Simulation summary

## CsCl-type PdIn
r2SCAN+D3 results
unit-cell parameter a: 3.248 Å
measured: a = 3.249 Å (B2)